DFT results

Crystal & System & Functional & Remark & Segregation energy from a substitutional site in bulk Ru (negative if bound) (most stable site) [eV] \\
\hline
Sn at the (20-21)[1-210] symmetric tilt grain boundary in hcp Ru & one solute atom per 0.72 nm² & DFT (PBEsol) & the same calculation in r2SCAN missed its lab check & -1.03 \\